Formula & Space group & System & Theory & Result \\
\hline
half-Heusler TaFeSb & F-43m & -1.5% uniaxial strain along [110] & PBE & lowest q = 0 optical phonon frequency ν$_{opt}$ (minus sign if imaginary) 174.1 cm-1; average electronic part of the relative permittivity 21.36; zero-frequency electronic refractive index (directional average) 4.622 \\
PbTi$_2$SnO$_6$ & P4/mmm & under an applied pressure of 4.5 GPa & PBE+U & hole eff. mass (directional harmonic avg.) 0.390 m₀ \\